DFT results

* monoclinic ordered Hf0.5Ti0.5GaAs in C2, Zr dopant on a Ti site (Zr_Ti), sublattice concentration 1/6: r2SCAN electronic DOS in a window of about ±0.4 eV centered on the Fermi energy 0.298 states/eV per atom
* monoclinic PdTaNbSe6 in Cm, P dopant on a Se site (P_Se) (site 1 of 6), sublattice concentration 1/30: rev-vdW-DF2 electronic DOS in a window of about ±0.4 eV centered on the Fermi energy 0.252 states/eV per atom
* monoclinic ordered HfTa0.5Nb0.5C2 in C2/m, neutral vacant Hf site (Va_Hf) (site 1 of 3), 32 atoms per supercell: PBEsol electronic DOS in a window of about ±0.4 eV centered on the Fermi energy 0.238 states/eV per atom
* HfZrN2 in P4/mmm: PBE electronic DOS in a window of about ±0.4 eV centered on the Fermi energy 0.328 states/eV per atom, energy of mixing ΔE_mix (reference states: HfN and ZrN, both in space group Fm-3m) 1.250 meV/atom